Computed values

When MgCuF4 (P21/c, monoclinic) is calculated with WC, the largest single-site spin moment (m_max) is 0.735 μ_B.
We ran PBEsol+SOC on TiPdNiAu (I-4m2, tetragonal) and found that its calculated bandgap is 0.00 eV.
We ran SG4 on PoSe2 (C2/m, monoclinic) (remark: doubtful) and found that its hole effective mass (harmonic mean over directions) is 0.223 m_0.
We ran r²SCAN on BaGaAlSe4 (P4/nbm, tetragonal) ((001) plane strained biaxially by +0.75%) and found that its E_strained − E_unstrained is 0.601 meV atom⁻¹ and its average in-plane normal stress (+ tensile, − compressive) is 0.431 GPa.
We ran MACE-MPA-0 (machine-learned potential) on LaCuAl2Ga (I4mm, tetragonal) ((001) plane strained biaxially by -1.5%) and found that its E_strained − E_unstrained is 3.333 meV atom⁻¹ and its average in-plane normal stress (+ tensile, − compressive) is -1.853 GPa.
We ran HSE06 on V4CN (P-3m1) and found that its V/N is 10.3 Å^3/atom.
We ran PBEsol on TaRhCo (P63/mmc, hexagonal) ((0001) plane strained biaxially by -1.5%) and found that its calculated bandgap is 0.00 eV.
We ran PBEsol on PdF4 (Fdd2, orthorhombic) ((001) plane strained biaxially by +2.4%) (remark: doubtful) and found that its εs is 6.1.